Calculations on MgIn5O8 [F-43m] with PBEsol yield a formation energy of -1.71 eV/atom.
With HSE06, we obtain for AlInS2Se2Zn [C2, monoclinic] a formation energy of -0.91 eV/atom.
With TM, we obtain for CN2Ta5Zr [P3m1, trigonal] (remark: doubtful: it includes the strain energy of another functional's geometry) a formation energy of -0.90 eV/atom.
With PET-OMAD-S (machine-learned potential), we obtain for YInSe2 [R3m] a formation energy of -1.28 eV/atom.